{"compound": "Cs₇KZr₄Ti₆Ge₆O₃₅Te", "space_group": "P1", "method": "HSE06", "calculated min. direct gap [eV]": 3.69}
{"compound": "SnGeO3", "space_group": "R-3", "method": "r2SCAN", "calculated min. direct gap [eV]": 3.17}
{"compound": "Sc2WO6", "space_group": "P212121", "method": "HSE06", "calculated min. direct gap [eV]": 4.66, "calculated band gap with SOC [eV]": 4.51}
{"compound": "vaterite-type ErBO₃", "space_group": "C2/c", "method": "HSE06", "remark": "4f levels left out", "calculated min. direct gap [eV]": 7.47, "calculated band gap with SOC [eV]": 7.42}
{"compound": "Sr₃PbO₄", "space_group": "R3m", "method": "HSEsol", "calculated min. direct gap [eV]": 2.89, "calculated band gap with SOC [eV]": 2.13, "mass per unit volume [g/cm³]": 6.57, "energy relative to competing phases [meV/atom]": 16}
{"compound": "Rb2BaSi2Te2O12", "space_group": "R-3", "method": "HSE06", "calculated min. direct gap [eV]": 5.31}
{"compound": "scheelite-type HfGeO₄", "method": "HSE06", "calculated min. direct gap [eV]": 6.40, "mass per unit volume [g/cm³]": 8.46, "energy relative to competing phases [meV/atom]": -17}
{"compound": "Cu₂CdSi₃Se₈", "space_group": "C2", "method": "HSE06", "calculated min. direct gap [eV]": 1.84, "calculated band gap with SOC [eV]": 1.78}
{"compound": "GeSiO4", "space_group": "P3121", "method": "HSE06", "calculated min. direct gap [eV]": 6.55, "calculated band gap with SOC [eV]": 6.45}
{"compound": "natisite-type Li₂VSiO₅", "method": "HSE06", "calculated min. direct gap [eV]": 4.06}
{"compound": "Zn4PoSe3", "space_group": "I-42m", "method": "HSE06", "calculated min. direct gap [eV]": 1.72, "calculated band gap with SOC [eV]": 1.31}
{"compound": "InTaN₂", "space_group": "Pna2₁", "method": "HSE06", "calculated min. direct gap [eV]": 2.76, "calculated band gap with SOC [eV]": 2.63}